When the (10-10) surface plane of SrCu3 in P63/mmc, no. 194 (film 10.8 angstroms in thickness) is calculated with GGA-PBEsol, the calculated electronic band gap is 0.00 eV.
When NaLi3Ca4Tl4Sn4 in P-43m, no. 215 is calculated with r²SCAN, the crystallographic density D_x is 5.980 g/cm^3, the mean nearest-neighbour (NN) spacing is 3.198 Å, the a-axis lattice constant is 7.462 Å, the average nearest-neighbor distance around Na (CN = 8) is 3.297 Å and the average nearest-neighbor distance around Li (CN = 8) is 3.210 Å.
When a neutral indium vacancy defect (site 7 of 7) in In7GaSe8 in P3m1, no. 156 (supercell size: 48 atoms) is calculated with HSE06+D3(BJ), the calculated occupied-unoccupied gap is 0.000 eV.
We ran WC on the (010) surface plane of LaYCo2 in Amm2, no. 38 (film 8.0 angstroms in thickness) and found that its mean density of states in a window of roughly ±0.2 eV centred on E_F is 1.000 states/eV per atom.
When a neutral oxygen vacancy defect in CrCdO6I in P312, no. 149 (supercell size: 27 atoms) is calculated with r2SCAN+rVV10 (remark: not the ground state), the total spin magnetic moment of the cell is 9 Bohr magnetons and the largest on-site spin moment is 2.460 Bohr magnetons.
When nickel at the aluminum position in Ti2WAl in P4/mmm, no. 123 (substituted fraction x = 1/8) is calculated with GGA-PBEsol, the mean density of states in a window of roughly ±0.4 eV centred on E_F is 0.769 states/eV per atom.
We ran MACE-MPA-0 (machine-learned potential) on La2Pd4P3 in I-4m2 and found that its Hill-averaged shear modulus G_H is 36.71 GPa, its E_VRH is 99.11 GPa, its elastic constant C11 is 164.3 GPa, its elastic constant C12 is 81.15 GPa, its elastic constant C13 is 79.75 GPa and its elastic constant C33 is 181.1 GPa.
We ran GGA-PBEsol on SrAu3Sn3 in Pmmn, no. 59 and found that its enthalpy of formation is -0.47 eV/atom.